With r2SCAN+rVV10, we obtain for Pt₄SSe₄Te₃ (space group Cm) a density of states within about 0.4 eV of the Fermi level of 0.263 states/eV per atom.

Calculations on BiSbSeTe2 (space group Pm) (+4.5% shear strain between [010] and [100]) with PBE+D3(BJ) yield an energy relative to the unstrained cell of 5.465 meV/atom and a shear stress of 1.256 GPa.

With CHGNet 0.3.0 (machine-learned potential), we obtain for CuPt₂Fe (space group Pmmm) a volume of 14.0 Å³/atom.

Calculations on SnPtMn (space group P4₂/mmc) with rev-vdW-DF2 yield a formation energy of -0.16 eV/atom.

With GW (G0W0 from LDA), we obtain for ZrO₂ (space group P4₂/nmc) (uniaxial strain ε = +1.6% along [100]) a theoretical band gap of 5.69 eV. Experiment gives unstrained ZrO2 (tetragonal, P42/nmc) a band gap of 5.8 eV.

With HSE06@PBE, we obtain for Zn2CdHgS4 (space group P-42m) a theoretical band gap of 1.88 eV.

With PBE, we obtain for CoFeB₂ (space group P2₁/m) (uniaxial strain ε = +3% along [100]) a lattice constant a of 4.079 Å, a lattice constant b of 2.982 Å, a lattice constant c of 5.217 Å, a density of 7.139 g/cm³, a mean distance to the nearest neighbour of 1.962 Å and a shortest distance from B to its first shell of neighbours of 1.804 Å.

Calculations on PtWSi (space group Cmcm) with PBE yield a formation energy of 0.04 eV/atom.